HISS+SOC gives ordered Ga0.5Al0.5As0.25Sb0.75 [Cm] a calculated occupied-unoccupied gap of 0.150 eV.
HISS predicts that the BaCu2HfSe4 (001) surface [I222] (4.2 Å slab) (remark: doubtful: it includes the strain energy of another functional's geometry) has a surface energy of 0.20 J/m².
EV93 gives a neutral C interstitial defect in iron digermanide [P4_2/mnm] (24-atom simulation cell) (remark: doubtful: the moment doesn't fit the electron count, so bands are partly filled on this k-mesh) a calculated occupied-unoccupied gap of 0.000 eV.
DFT-HSE06 gives an I dopant on a Te site in Ca4BiTe2Br [I4/mmm] (1 of 10 replaced) (remark: doubtful: it includes the strain energy of another functional's geometry) a substitution energy E_sub of 1.23 eV.
r²SCAN-L gives Zr3V3C [Fd-3m] an electronic density of states near the Fermi level (within about 0.4 eV) of 1.333 states/eV per atom.
rVV10 predicts that a 2D form of HfTi2Se6 [P-31m] (1L) has a formation energy per atom of -1.03 eV atom⁻¹.
DFT-HSE06 predicts that a neutral missing Pt atom in ScHfPtPd [F-43m] (32-atom simulation cell) has an electronic density of states near the Fermi level (within about 0.4 eV) of 0.606 states/eV per atom.
DFT-HSE06 predicts that a Zn dopant on an Ag site in K2AgSb [Cmcm] (1 of 8 replaced) has a calculated largest E_g near the Fermi energy of 1.512 eV and a calculated occupied-unoccupied gap of 0.000 eV.
BEEF-vdW predicts that a Li dopant on an Ag site in AgZn7Ga4 [P-3m1] (1 of 4 replaced) (remark: doubtful: it includes the strain energy of another functional's geometry) has a substitution energy E_sub of -0.52 eV.
DFT-PBEsol gives TaTi2Fe3As3 [Amm2] a mean atomic volume of 13.2 Å3/atom.
DFT (LDA) predicts that a sheet of VOBr2 [Immm] (1 layer) has a cleavage energy of 0.19 J/m².
DFT-PBEsol gives the (010) surface of ScZr2In3 [Cmmm] (13.3 Å film) an electronic density of states near the Fermi level (within about 0.2 eV) of 1.076 states/eV per atom.